Formula	Space group	Case	Functional	Volume [Å³/atom]
Cd4MgS5	R3m	-	r2SCAN	25
Ga3NAs2	P3m1	-1.2% equibiaxial strain in (10-10)	PBEsol	18